DFT results

Hg2SnS4 (space group No. 82) by r²SCAN+rVV10 -> first-step O2 uptake by mass 4.9 %
ReN2 (space group P21/c) by r²SCAN -> first-step O2 uptake by mass 14.9 %
K2LiInP2 (space group Ibam) by r²SCAN+rVV10 -> first-step O2 uptake by mass 14.0 %
Tl3PS4 (space group No. 217) by r²SCAN -> first-step O2 uptake by mass 6.2 %
Cu2AsP3 (space group P-1) by r²SCAN -> first-step O2 uptake by mass 27.1 %
KInSn2S6 (space group No. 12) by r²SCAN+rVV10 -> first-step O2 uptake by mass 5.5 %
SrReN3 (space group No. 160) by r²SCAN -> first-step O2 uptake by mass 5.1 %
K2SbAs3Te2 (space group No. 11) by r²SCAN+rVV10 -> first-step O2 uptake by mass 4.7 %
ordered Cd0.5Zn0.5S (space group No. 115) by r²SCAN+rVV10 -> first-step O2 uptake by mass 26.5 %
RbGaS3 (space group No. 14) by r²SCAN+rVV10 -> first-step O2 uptake by mass 8.5 %
AgAuSe3 (space group No. 11) by r²SCAN+rVV10 -> first-step O2 uptake by mass 5.9 %
HgTe (space group Pnma) by r²SCAN+rVV10 -> first-step O2 uptake by mass 9.7 %
K2TeSe3 (space group P-3) by r²SCAN+rVV10 -> first-step O2 uptake by mass 2.7 %
ZnGeN2 (space group No. 115) by r²SCAN -> first-step O2 uptake by mass 28.9 %
Li3Cu2Ga5Se10 (space group No. 21) by r²SCAN+rVV10 -> first-step O2 uptake by mass 5.0 %
BaCu2TiS4 (space group P2) by r²SCAN+rVV10 -> first-step O2 uptake by mass 3.6 %